According to scalar-relativistic CCSD(T), an isolated neutral Ti–Re atom pair (lowest-energy state found, with respect to the isolated atoms) (remark: not checked against measurements; lacks spin-orbit coupling, which matters here; less sure, as one determinant describes the pair poorly) has an interatomic potential at 1.8 Å of -2.107 eV and an interatomic potential at 2 Å of -2.183 eV.

According to PBE0-D3(BJ)//ωB97X-D3(BJ), the electron-attachment-induced fragmentation of vapor-phase BrF2 into BrF⁻ and neutral F (remark: not checked against measurements) has a thermodynamic threshold (T = 0 K) of -1.02 eV.

According to scalar-relativistic PBE0, an isolated pair of neutral I and W atoms (lowest electronic state found, relative to the separate atoms) (remark: not checked against measurements; lacks spin-orbit coupling, which matters here) has an interatomic potential at 1.2 Å of 134.1 eV, an interatomic potential at 1.3 Å of 89.98 eV, an interatomic potential at 1.4 Å of 60.57 eV, an interatomic potential at 1.5 Å of 39.81 eV, an interatomic potential at 1.6 Å of 25.70 eV and an interatomic potential at 1.8 Å of 9.563 eV.

According to PBEsol on r²SCAN+rVV10 geometries, a freestanding Hf0.5Zr0.5O2 membrane with (001) faces and 6 cation layers, derived from the polar oIII polymorph (Pca2_1) (polar axis along c, alternating Hf/Zr layers, uptake of 2 NH3 per 26 Å² on each face, face polarity labels taken from the as-cut slab) (remark: not checked against measurements) has a polymorph energy of the bulk from which the slab was cut, measured from the monoclinic (P21/c) bulk of 55.8 meV per cation.

According to ωB97M-V//ωB97X-D3(BJ), the reactant complex of the gas-phase reaction Mo(cyclo[CH2CHCHCHCHCHCH])(CO)2 + cyclo[NHSiH2NHSiH2] → MoH(cyclo[CH2CHCHCHCHCHCH])(cyclo[NSiH2NHSiH2])(CO)2 (singlet; second reactant: a molecular model of a silazane ring of two Si; surface modeled: silicon nitride) (remark: not checked against measurements; a structure keeps a stray imaginary mode) has a 298 K enthalpy referenced to the isolated reactants of -118.1 kJ mol⁻¹.

According to hybrid DFT (HSE06), monoclinic (P21/c) ZrO2 with uncompensated vacancies on 6.25% of the O sites (stress-free, Zr32O60 cell) (remark: not checked against measurements) has a calculated band gap E_g (counting any defect levels) of 1.4 eV.

According to optB88-vdW//rev-vdW-DF2, the reaction Al(CH3)3* + MoCl5* → Al(CH3)3Cl* + MoCl4* on Mo(321) (remark: this method puts whole depositions too far uphill) has a reaction energy for separately adsorbed reactants and products of 0.09 eV.

According to ωB97M-V//ωB97X-D3(BJ), the gas-phase dissociation RhMe(CO)2 → RhMe(CO) + CO (remark: not checked against measurements) has an energy required to break the bond at T = 0 K of 1.39 eV.